Relaxed structures from a DFT study of Fe on Si's site near the interface of pseudomorphic Si0.75Ge0.25 on Si(001)

They can include metastable forms and reference structures, such as a clean host or a free molecule. Learned potentials proposed many of the starting structures, and made any amorphous part.

A periodic cell (FeGe30Si209, charge -3, net moment 3 μB), relaxed in r2SCAN:
240
Lattice="12.174 0 0 0 12.174 0 0 0 32.9198" pbc="T T T"
Si 7.914 0.6 0.691
Si 11.563 1.856 0.695
Si 3.038 3.033 0.714
Si 6.678 4.288 0.693
Ge 10.343 5.476 0.716
Si 1.829 6.685 0.713
Si 5.469 7.926 0.711
Ge 9.12 9.135 0.717
Ge 0.628 10.309 0.694
Si 4.268 11.566 0.717
Ge 0.012 0.027 2.091
Si 3.66 1.216 2.083
Ge 7.309 2.444 2.087
Si 10.97 3.635 2.108
Si 2.407 4.851 2.066
Si 6.104 6.109 2.06
Si 9.747 7.309 2.123
Si 1.229 8.48 2.113
Si 4.854 9.739 2.09
Si 8.471 10.979 2.091
Ge 4.248 5.498 3.446
Si 7.908 6.712 3.442
Si 1.866 0.61 3.469
Si 5.468 1.8 3.466
Si 9.164 3.034 3.478
Si 0.603 4.276 3.464
Si 11.578 7.893 3.478
Si 3.038 9.136 3.472
Si 6.668 10.355 3.463
Ge 10.305 11.568 3.5
Si 6.087 0.004 4.843
Si 3.61 7.32 4.85
Si 7.289 8.52 4.793
Si 10.969 9.706 4.829
Si 2.464 10.974 4.829
Si 9.722 1.248 4.892
Ge 1.214 2.433 4.871
Ge 4.869 3.626 4.885
Ge 8.53 4.879 4.858
Si 0.004 6.078 4.861
Si 7.89 0.648 6.221
Si 1.821 6.683 6.233
Ge 5.478 7.887 6.216
Ge 9.128 9.086 6.202
Ge 0.616 10.36 6.223
Si 4.26 11.616 6.207
Si 11.539 1.822 6.269
Si 3.03 3.049 6.293
Si 6.706 4.255 6.273
Si 10.381 5.466 6.255
Si 12.17 0.018 7.64
Si 3.656 1.223 7.627
Si 7.303 2.439 7.627
Si 10.966 3.647 7.633
Si 2.429 4.878 7.633
Si 6.078 6.054 7.636
Si 9.712 7.255 7.614
Si 1.208 8.499 7.593
Ge 4.878 9.789 7.61
Ge 8.54 10.988 7.613
Si 1.826 0.617 8.985
Si 5.474 1.861 8.992
Si 9.137 3.029 8.99
Si 0.61 4.265 9.006
Si 4.26 5.446 9.001
Si 7.906 6.652 8.982
Ge 11.541 7.918 8.996
Ge 3.008 9.135 9.016
Si 6.716 10.368 8.998
Si 10.376 11.576 9.032
Si 1.253 2.438 10.349
Si 8.493 4.833 10.347
Ge 6.111 0.029 10.386
Si 9.73 1.215 10.377
Si 4.864 3.646 10.397
Si 0.018 6.087 10.377
Ge 3.662 7.266 10.43
Ge 7.309 8.518 10.369
Si 10.954 9.76 10.419
Si 2.382 10.985 10.383
Si 6.698 4.282 11.748
Ge 10.319 5.507 11.737
Si 7.945 0.636 11.799
Ge 11.59 1.806 11.752
Si 3.017 3.068 11.754
Si 1.796 6.646 11.789
Si 5.527 7.85 11.8
Si 9.135 9.153 11.783
Si 0.614 10.334 11.781
Ge 4.221 11.577 11.786
Si 3.611 1.26 13.148
Si 7.296 2.465 13.128
Si 2.483 4.875 13.147
Si 1.265 8.511 13.127
Ge 10.951 3.663 13.196
Si 6.064 6.042 13.167
Si 9.701 7.333 13.156
Ge 4.879 9.688 13.184
Si 8.525 10.968 13.155
Si 0.014 12.137 13.165
Si 1.829 0.59 14.522
Si 9.073 3.074 14.534
Si 0.674 4.275 14.494
Fe 4.261 5.48 14.521
Si 7.887 6.688 14.504
Ge 11.571 7.944 14.505
Si 10.353 11.556 14.517
Ge 5.46 1.856 14.55
Si 3.033 9.082 14.578
Si 6.728 10.344 14.554
Ge 9.716 1.225 15.906
Ge 1.245 2.445 15.914
Si 4.858 3.728 15.916
Si 8.494 4.888 15.909
Ge 0.04 6.071 15.927
Si 3.671 7.257 15.902
Si 7.3 8.5 15.899
Si 10.948 9.767 15.919
Si 2.434 10.945 15.886
Si 6.082 12.151 15.909
Si 7.875 0.596 17.299
Si 11.567 1.835 17.298
Si 3.106 3.043 17.303
Si 6.683 4.248 17.283
Si 10.327 5.465 17.273
Si 1.879 6.728 17.308
Si 5.457 7.927 17.268
Si 9.121 9.124 17.264
Si 0.612 10.357 17.27
Si 4.252 11.554 17.269
Si 0.001 0 18.644
Si 3.651 1.204 18.649
Si 2.446 4.87 18.643
Si 6.087 6.095 18.625
Si 9.739 7.302 18.633
Si 4.879 9.742 18.645
Si 8.513 10.945 18.643
Si 7.312 2.441 18.653
Si 10.95 3.656 18.651
Si 1.209 8.53 18.651
Si 1.828 0.599 20.011
Si 5.481 1.823 20.005
Si 9.135 3.032 20.017
Si 0.615 4.266 19.998
Si 4.269 5.482 20.001
Si 7.907 6.699 19.994
Si 11.558 7.92 20.005
Si 3.044 9.137 20.002
Si 6.692 10.355 20.015
Si 10.345 11.56 20
Si 6.094 0.007 21.374
Si 9.746 1.21 21.373
Si 1.218 2.435 21.36
Si 4.872 3.654 21.361
Si 8.521 4.872 21.359
Si -0.001 6.089 21.361
Si 3.652 7.306 21.36
Si 7.303 8.521 21.365
Si 10.948 9.738 21.369
Si 2.433 10.951 21.374
Si 7.918 0.61 22.735
Si 11.572 1.822 22.729
Si 3.044 3.046 22.721
Si 6.697 4.261 22.724
Si 10.348 5.479 22.722
Si 1.826 6.698 22.722
Si 5.476 7.914 22.724
Si 9.124 9.133 22.731
Si 0.605 10.343 22.73
Si 4.263 11.568 22.727
Si 3.652 1.22 24.085
Si 7.308 2.438 24.09
Si 10.957 3.652 24.085
Si 2.433 4.87 24.083
Si 6.086 6.087 24.084
Si 9.738 7.303 24.087
Si 1.214 8.518 24.089
Si 4.87 9.74 24.086
Si 8.52 10.957 24.095
Si 0.003 12.171 24.091
Si 1.828 0.611 25.45
Si 5.479 1.827 25.446
Si 0.609 4.263 25.446
Si 4.26 5.478 25.444
Si 7.913 6.694 25.448
Si 3.043 9.132 25.446
Si 9.133 3.044 25.45
Si 11.563 7.911 25.451
Si 6.693 10.348 25.452
Si 10.349 11.567 25.453
Si 6.084 0.001 26.81
Si 9.74 1.219 26.813
Si 1.217 2.438 26.809
Si 4.869 3.652 26.806
Si 8.52 4.867 26.81
Si 12.172 6.085 26.811
Si 3.651 7.305 26.804
Si 7.306 8.52 26.809
Si 10.957 9.739 26.811
Si 2.436 10.958 26.809
Si 7.91 0.609 28.17
Si 11.567 1.831 28.173
Si 3.045 3.046 28.169
Si 6.692 4.258 28.17
Si 10.345 5.474 28.171
Si 1.827 6.699 28.168
Si 5.478 7.909 28.165
Si 9.13 9.132 28.172
Si 0.611 10.35 28.169
Si 4.259 11.567 28.173
Si 0.004 0.003 29.53
Si 3.651 1.222 29.535
Si 7.298 2.431 29.535
Si 10.955 3.653 29.541
Si 2.436 4.874 29.529
Si 6.079 6.083 29.529
Si 9.734 7.301 29.529
Si 1.221 8.525 29.53
Si 4.872 9.735 29.525
Si 8.52 10.959 29.534
Si 1.827 0.611 30.896
Si 5.473 1.828 30.904
Si 9.123 3.04 30.895
Si 0.615 4.266 30.894
Si 4.256 5.48 30.9
Si 7.902 6.697 30.886
Si 11.564 7.909 30.88
Si 3.052 9.126 30.892
Si 6.691 10.349 30.89
Si 10.351 11.574 30.889
Si 8.493 4.866 32.24
Si 0.019 6.098 32.248
Si 7.275 8.515 32.245
Si 10.953 9.736 32.222
Si 2.472 10.961 32.242
Si 9.742 1.219 32.262
Si 1.219 2.439 32.257
Si 4.856 3.653 32.266
Si 3.649 7.304 32.269
Si 6.086 12.171 32.261

A periodic cell (FeGe30Si209, charge -2), relaxed in r2SCAN:
240
Lattice="12.174 0 0 0 12.174 0 0 0 32.9198" pbc="T T T"
Si 7.915 0.597 0.699
Si 11.564 1.85 0.706
Si 3.038 3.03 0.722
Si 6.681 4.285 0.702
Ge 10.343 5.47 0.726
Si 1.83 6.682 0.72
Si 5.471 7.922 0.717
Ge 9.123 9.131 0.725
Ge 0.629 10.307 0.703
Si 4.272 11.561 0.725
Ge 0.014 0.021 2.105
Si 3.663 1.21 2.093
Ge 7.311 2.44 2.098
Si 10.969 3.627 2.123
Si 2.408 4.847 2.077
Si 6.107 6.105 2.071
Si 9.75 7.302 2.133
Si 1.231 8.476 2.122
Si 4.86 9.732 2.103
Si 8.474 10.974 2.102
Si 1.871 0.599 3.482
Si 5.473 1.789 3.481
Si 9.163 3.021 3.498
Si 0.606 4.266 3.479
Ge 4.252 5.487 3.458
Si 7.913 6.702 3.459
Si 11.582 7.882 3.49
Si 3.043 9.126 3.483
Si 6.677 10.34 3.481
Ge 10.307 11.559 3.516
Si 7.301 8.505 4.821
Si 10.971 9.694 4.845
Si 2.469 10.962 4.846
Si 9.72 1.232 4.919
Ge 1.219 2.421 4.884
Ge 4.873 3.616 4.9
Ge 8.535 4.869 4.879
Si 0.009 6.069 4.88
Si 3.617 7.309 4.863
Si 6.093 12.164 4.858
Ge 5.483 7.869 6.235
Ge 9.145 9.064 6.238
Ge 0.618 10.343 6.237
Si 4.268 11.601 6.223
Si 7.888 0.618 6.255
Si 11.546 1.808 6.285
Si 3.034 3.037 6.309
Si 6.71 4.239 6.291
Si 10.387 5.453 6.279
Si 1.831 6.668 6.251
Si 3.664 1.21 7.644
Si 7.301 2.419 7.649
Si 1.215 8.484 7.611
Ge 4.883 9.772 7.629
Si 12.171 0 7.654
Si 10.979 3.633 7.653
Si 2.44 4.865 7.656
Si 6.083 6.036 7.66
Si 9.736 7.232 7.663
Ge 8.536 10.952 7.658
Si 1.833 0.593 8.993
Si 5.476 1.841 9.023
Si 9.148 3 8.998
Si 0.624 4.253 9.035
Si 4.266 5.433 9.035
Si 7.908 6.632 9.012
Ge 11.582 7.882 9.05
Ge 3.009 9.13 9.032
Si 6.706 10.315 9.048
Si 10.384 11.554 9.057
Ge 6.114 0.001 10.405
Si 9.742 1.2 10.398
Si 1.26 2.41 10.354
Si 4.869 3.637 10.434
Si 8.516 4.804 10.353
Ge 3.655 7.262 10.441
Ge 7.283 8.456 10.446
Si 10.963 9.736 10.444
Si 2.384 10.974 10.405
Si 0.068 6.052 10.457
Si 7.944 0.627 11.808
Ge 11.605 1.8 11.771
Si 3.002 3.05 11.769
Si 6.726 4.279 11.756
Ge 10.322 5.499 11.759
Si 9.131 9.139 11.801
Si 0.62 10.316 11.807
Ge 4.224 11.567 11.807
Si 1.874 6.614 11.883
Si 5.47 7.78 11.883
Si 7.327 2.467 13.145
Si 3.633 1.263 13.17
Ge 11.027 3.684 13.208
Si 2.693 4.84 13.232
Si 5.917 5.892 13.234
Si 9.632 7.308 13.171
Si 1.259 8.495 13.163
Ge 4.842 9.666 13.213
Si 8.524 10.962 13.164
Si 0.028 12.131 13.179
Fe 4.769 3.952 13.374
Si 1.846 0.585 14.536
Si 9.116 3.1 14.539
Si 0.771 4.303 14.515
Si 7.785 6.655 14.517
Ge 11.53 7.92 14.511
Si 6.722 10.317 14.547
Si 10.354 11.556 14.521
Ge 5.5 1.829 14.601
Si 3.034 9.003 14.641
Si 4.803 3.905 15.647
Si 3.728 7.061 15.82
Ge 9.719 1.234 15.899
Ge 1.235 2.442 15.917
Si 8.508 4.908 15.908
Ge 0.057 6.08 15.945
Si 7.276 8.489 15.918
Si 10.937 9.763 15.919
Si 2.436 10.919 15.886
Si 6.09 12.112 15.914
Si 3.125 3.16 17.184
Si 6.604 4.329 17.163
Si 5.396 7.937 17.238
Si 7.868 0.62 17.286
Si 11.556 1.854 17.299
Si 10.331 5.491 17.275
Si 1.916 6.773 17.282
Si 9.105 9.137 17.262
Si 0.601 10.373 17.267
Si 4.237 11.579 17.263
Si 12.167 0.022 18.634
Si 3.666 1.297 18.564
Si 7.243 2.502 18.567
Si 10.937 3.679 18.645
Si 2.433 4.909 18.617
Si 6.072 6.132 18.599
Si 9.734 7.324 18.634
Si 1.21 8.551 18.638
Si 4.865 9.761 18.628
Si 8.504 10.967 18.634
Si 1.842 0.66 19.952
Si 5.468 1.858 19.974
Si 9.084 3.07 19.961
Si 0.61 4.291 19.982
Si 4.26 5.505 19.98
Si 7.893 6.719 19.979
Si 11.557 7.942 19.994
Si 3.036 9.168 19.992
Si 6.679 10.372 19.998
Si 10.336 11.584 19.989
Si 6.082 0.034 21.346
Si 9.712 1.246 21.334
Si 1.211 2.462 21.34
Si 4.862 3.68 21.346
Si 8.506 4.893 21.342
Si 12.168 6.111 21.349
Si 3.646 7.329 21.346
Si 2.436 11.004 21.336
Si 7.294 8.542 21.352
Si 10.941 9.761 21.358
Si 7.903 0.633 22.715
Si 11.55 1.849 22.695
Si 3.036 3.067 22.708
Si 6.687 4.28 22.713
Si 10.338 5.496 22.705
Si 1.821 6.72 22.711
Si 5.468 7.934 22.714
Si 9.117 9.152 22.719
Si 0.605 10.382 22.701
Si 4.256 11.597 22.71
Si 12.16 0.026 24.068
Si 3.644 1.243 24.076
Si 7.299 2.457 24.079
Si 10.949 3.671 24.07
Si 2.427 4.891 24.074
Si 6.079 6.106 24.076
Si 9.731 7.32 24.073
Si 1.212 8.55 24.067
Si 4.862 9.764 24.072
Si 8.51 10.979 24.08
Si 1.815 0.63 25.434
Si 5.472 1.843 25.439
Si 9.127 3.058 25.44
Si 0.602 4.278 25.436
Si 4.255 5.493 25.438
Si 7.908 6.709 25.439
Si 11.56 7.931 25.433
Si 3.037 9.151 25.434
Si 6.686 10.365 25.441
Si 10.341 11.584 25.439
Si 6.077 0.015 26.804
Si 9.734 1.233 26.807
Si 1.211 2.453 26.803
Si 4.864 3.667 26.803
Si 8.516 4.881 26.804
Si 12.168 6.104 26.8
Si 3.646 7.321 26.796
Si 7.3 8.535 26.801
Si 10.951 9.754 26.801
Si 2.427 10.976 26.798
Si 7.905 0.618 28.167
Si 11.563 1.84 28.171
Si 3.041 3.055 28.166
Si 6.69 4.268 28.168
Si 10.343 5.486 28.165
Si 1.824 6.709 28.163
Si 5.474 7.92 28.16
Si 9.126 9.142 28.166
Si 0.606 10.359 28.163
Si 4.252 11.578 28.168
Si 0.002 0.009 29.529
Si 3.647 1.23 29.535
Si 7.295 2.439 29.534
Si 10.953 3.663 29.538
Si 2.433 4.882 29.528
Si 6.076 6.093 29.528
Si 9.731 7.31 29.526
Si 1.217 8.533 29.529
Si 4.868 9.744 29.522
Si 8.518 10.967 29.532
Si 1.826 0.613 30.899
Si 5.472 1.831 30.906
Si 9.123 3.043 30.896
Si 0.614 4.269 30.896
Si 4.255 5.484 30.901
Si 7.901 6.7 30.887
Si 11.562 7.912 30.882
Si 3.051 9.129 30.893
Si 6.69 10.352 30.891
Si 10.35 11.576 30.89
Si 8.493 4.868 32.245
Si 7.275 8.518 32.249
Si 10.953 9.737 32.229
Si 2.472 10.962 32.25
Si 9.741 1.22 32.268
Si 1.218 2.439 32.263
Si 4.856 3.656 32.272
Si 0.017 6.099 32.254
Si 3.648 7.306 32.273
Si 6.086 12.172 32.265

A periodic cell (FeGe30Si209, charge -1, net moment 1 μB), relaxed in r2SCAN:
240
Lattice="12.174 0 0 0 12.174 0 0 0 32.9198" pbc="T T T"
Si 7.916 0.594 0.688
Si 11.566 1.849 0.692
Si 3.04 3.027 0.711
Si 6.683 4.282 0.691
Ge 10.346 5.47 0.714
Si 1.832 6.678 0.709
Si 5.472 7.92 0.707
Ge 9.123 9.129 0.713
Ge 0.631 10.303 0.691
Si 4.272 11.559 0.714
Ge 0.017 0.02 2.086
Si 3.664 1.209 2.08
Ge 7.313 2.438 2.084
Si 10.972 3.628 2.105
Si 2.411 4.845 2.063
Si 6.108 6.103 2.058
Si 9.752 7.303 2.119
Si 1.233 8.474 2.108
Si 4.859 9.732 2.087
Si 8.476 10.973 2.086
Ge 4.253 5.49 3.442
Si 7.914 6.705 3.439
Si 1.869 0.602 3.465
Si 5.474 1.792 3.462
Si 9.167 3.025 3.476
Si 0.607 4.268 3.46
Si 11.583 7.888 3.475
Si 3.043 9.127 3.466
Si 6.674 10.346 3.46
Ge 10.311 11.562 3.493
Si 3.616 7.313 4.844
Si 7.299 8.512 4.793
Si 10.975 9.703 4.826
Si 2.468 10.965 4.824
Si 6.094 12.17 4.838
Si 9.728 1.237 4.89
Ge 1.217 2.425 4.866
Ge 4.874 3.619 4.88
Ge 8.537 4.872 4.854
Si 0.009 6.071 4.856
Si 7.897 0.633 6.219
Si 1.826 6.676 6.226
Ge 5.485 7.878 6.208
Ge 9.139 9.077 6.204
Ge 0.619 10.358 6.22
Si 4.265 11.606 6.197
Si 11.545 1.813 6.266
Si 3.034 3.04 6.285
Si 6.713 4.244 6.265
Si 10.388 5.458 6.251
Si 0.003 0.015 7.644
Si 3.659 1.211 7.617
Si 7.313 2.427 7.618
Si 10.97 3.639 7.63
Si 2.433 4.87 7.624
Si 6.087 6.045 7.626
Si 9.729 7.245 7.617
Si 1.21 8.494 7.583
Ge 4.887 9.782 7.6
Ge 8.546 10.973 7.617
Si 1.836 0.614 8.988
Si 5.483 1.837 8.972
Si 9.143 3.016 8.987
Si 0.616 4.258 9.002
Si 4.267 5.437 8.987
Si 7.915 6.643 8.974
Ge 11.559 7.907 9.005
Ge 3.009 9.141 8.995
Si 6.717 10.353 8.999
Si 10.382 11.567 9.034
Si 8.508 4.828 10.338
Ge 6.117 0.016 10.384
Si 9.738 1.208 10.378
Si 1.259 2.439 10.351
Si 4.876 3.625 10.365
Si 0.034 6.07 10.388
Ge 3.661 7.269 10.396
Ge 7.317 8.5 10.369
Si 10.959 9.749 10.421
Si 2.385 10.977 10.381
Si 3.051 3.048 11.742
Si 6.705 4.249 11.716
Ge 10.326 5.501 11.738
Si 7.949 0.629 11.795
Ge 11.602 1.797 11.752
Si 1.829 6.648 11.79
Si 5.505 7.849 11.781
Si 9.134 9.146 11.783
Si 0.618 10.323 11.781
Ge 4.226 11.564 11.78
Si 3.625 1.247 13.146
Si 7.321 2.466 13.124
Si 2.597 4.882 13.145
Si 5.99 5.99 13.119
Si 1.251 8.494 13.13
Ge 11.001 3.67 13.19
Si 9.664 7.315 13.15
Ge 4.872 9.677 13.184
Si 8.523 10.963 13.153
Si 0.021 12.127 13.165
Si 1.844 0.561 14.519
Ge 5.456 1.915 14.542
Si 9.105 3.084 14.53
Si 0.741 4.278 14.503
Fe 4.279 5.516 14.526
Si 7.824 6.675 14.501
Ge 11.545 7.923 14.504
Si 6.714 10.364 14.549
Si 10.353 11.55 14.514
Si 3.039 9.018 14.577
Si 6.07 0.011 15.903
Ge 9.717 1.224 15.9
Ge 1.246 2.42 15.911
Si 4.814 3.822 15.909
Si 8.492 4.894 15.899
Ge 0.037 6.06 15.927
Si 7.285 8.511 15.894
Si 10.942 9.758 15.915
Si 2.443 10.904 15.886
Si 3.676 7.171 15.95
Si 7.871 0.601 17.29
Si 11.562 1.833 17.297
Si 3.082 3.062 17.304
Si 6.678 4.28 17.276
Si 10.322 5.465 17.272
Si 1.851 6.713 17.337
Si 5.467 7.921 17.283
Si 9.113 9.121 17.259
Si 0.607 10.35 17.266
Si 4.25 11.556 17.262
Si 3.654 1.21 18.638
Si 7.292 2.446 18.636
Si 10.943 3.655 18.648
Si 6.091 6.102 18.647
Si 9.736 7.303 18.631
Si 4.87 9.747 18.643
Si 8.507 10.946 18.634
Si 12.173 12.172 18.637
Si 2.429 4.867 18.669
Si 1.204 8.538 18.659
Si 1.825 0.608 20
Si 5.476 1.824 20.003
Si 9.119 3.039 20.004
Si 0.597 4.262 20.012
Si 4.265 5.482 20.009
Si 7.914 6.701 20.006
Si 11.552 7.919 20.006
Si 3.041 9.141 20.004
Si 6.69 10.351 20.009
Si 10.34 11.56 19.992
Si 6.089 0.005 21.369
Si 9.735 1.211 21.36
Si 1.21 2.432 21.364
Si 4.868 3.652 21.365
Si 8.519 4.87 21.364
Si 12.166 6.091 21.367
Si 3.649 7.309 21.364
Si 7.301 8.524 21.368
Si 10.943 9.742 21.367
Si 2.432 10.961 21.368
Si 7.913 0.608 22.729
Si 11.56 1.82 22.724
Si 3.039 3.044 22.722
Si 6.694 4.259 22.726
Si 10.343 5.477 22.727
Si 1.822 6.699 22.723
Si 5.474 7.914 22.726
Si 9.123 9.134 22.733
Si 0.602 10.348 22.723
Si 4.26 11.569 22.726
Si 3.649 1.22 24.086
Si 7.305 2.435 24.087
Si 10.954 3.649 24.085
Si 2.43 4.87 24.083
Si 6.084 6.086 24.085
Si 9.735 7.303 24.088
Si 1.212 8.523 24.086
Si 4.867 9.741 24.085
Si 8.518 10.958 24.095
Si 12.169 12.172 24.088
Si 1.823 0.609 25.446
Si 5.477 1.825 25.445
Si 9.13 3.041 25.449
Si 0.607 4.26 25.446
Si 4.258 5.476 25.443
Si 7.91 6.693 25.448
Si 11.561 7.911 25.448
Si 3.04 9.132 25.444
Si 6.691 10.347 25.45
Si 10.346 11.565 25.453
Si 6.082 -0.001 26.809
Si 9.738 1.217 26.814
Si 1.216 2.436 26.809
Si 4.868 3.65 26.805
Si 8.518 4.865 26.809
Si 12.171 6.085 26.809
Si 3.649 7.304 26.802
Si 7.304 8.519 26.808
Si 10.955 9.737 26.811
Si 2.434 10.958 26.806
Si 7.908 0.606 28.169
Si 11.567 1.827 28.173
Si 3.045 3.043 28.168
Si 6.691 4.255 28.169
Si 10.345 5.472 28.169
Si 1.826 6.695 28.165
Si 5.477 7.907 28.162
Si 9.129 9.129 28.17
Si 0.61 10.346 28.167
Si 4.257 11.564 28.171
Si 3.652 1.218 29.533
Si 7.298 2.429 29.533
Si 10.956 3.651 29.538
Si 2.437 4.87 29.527
Si 6.079 6.081 29.527
Si 9.734 7.298 29.526
Si 1.221 8.521 29.528
Si 4.872 9.732 29.522
Si 8.521 10.956 29.532
Si 0.005 12.172 29.528
Si 1.829 0.606 30.894
Si 5.475 1.823 30.901
Si 9.125 3.035 30.892
Si 0.617 4.261 30.891
Si 4.257 5.476 30.898
Si 7.903 6.692 30.883
Si 11.565 7.904 30.878
Si 3.054 9.121 30.888
Si 6.692 10.345 30.888
Si 10.352 11.569 30.886
Si 8.496 4.862 32.239
Si 0.02 6.093 32.246
Si 7.277 8.511 32.242
Si 10.955 9.731 32.221
Si 2.474 10.956 32.24
Si 9.744 1.214 32.259
Si 1.222 2.434 32.255
Si 4.859 3.65 32.264
Si 3.651 7.3 32.266
Si 6.088 12.166 32.258
